Simulation summary

K3AgO2 (Ibam, orthorhombic) / DFT (PBEsol) / lowest optical phonon at the zone centre (negative if imaginary): 55.27 cm⁻¹ / mean electronic relative permittivity: 3.687 / long-wavelength refractive index (mean over directions): 1.920
SrZn2In (F-43m, cubic) / HSE06 hybrid DFT / lowest optical phonon at the zone centre (negative if imaginary): 73.04 cm⁻¹